Task: estimate the SOGGA11 result for SrCaAu2Sb2 (strontium calcium gold antimonide) (space group Cm) (remark: doubtful: the cell and its end members may not have kept one structure).
Answer: formation energy referenced to the P-6m2 phases of SrAuSb and CaAuSb 6.266 meV/atom